We ran r2SCAN on a Ga atom (neighbours O at 1.82, 1.87, 1.88 and 1.88 Å; nearest metal Ga at 2.87 Å; 3.72 Å from the defect) at interstitial H (charge +1; as a hydroxyl; nearest metals In at 2.5 Å, In at 2.7 Å, Ga at 3.0 Å, In at 3.2 Å and In at 3.3 Å) in amorphous InGaZnO_x (In/Ga/Zn molar ratio 1/4/1) (remark: such values missed their lab check; a learned potential made the glass; the sign means little, as η is near 1) and found that its ⁷¹Ga quadrupolar coupling constant C_Q is -10.4 MHz and its EFG asymmetry parameter η is 0.97.

We ran r2SCAN+rVV10 on Pca2₁ Hf<sub>0.5</sub>Zr<sub>0.5</sub>O<sub>2</sub> with 12.5% Ce on the cation sites ((111) layer biaxially strained by 0%, one Hf<sub>14</sub>Zr<sub>14</sub>Ce<sub>4</sub>O<sub>64</sub> quasirandom cell, no configurational averaging) (remark: not checked against measurements) and found that its computed band-gap energy (counting any defect levels) is 2.29 eV.